r2SCAN+rVV10 run on orthorhombic MnSAt [Pmmn, no. 59] finished: Mn 3d electron count per atom (filled states) = 5.3, occupied Mn 3d band center relative to the Fermi level = -3.39 eV, S 3p electron count per atom (filled states) = 4.8, occupied S 3p band center relative to the Fermi level = -3.55 eV, At 6p electron count per atom (filled states) = 5.2, occupied At 6p band center relative to the Fermi level = -2.21 eV
DFT-r2SCAN run on tetragonal PtMn₂Hf₃ [P4/mmm, no. 123] finished: Hf 5d electron count per atom (filled states) = 3.1, occupied Hf 5d band center relative to the Fermi level = -2.26 eV, Mn 3d electron count per atom (filled states) = 6.0, occupied Mn 3d band center relative to the Fermi level = -1.09 eV, Pt 5d electron count per atom (filled states) = 8.9, occupied Pt 5d band center relative to the Fermi level = -4.24 eV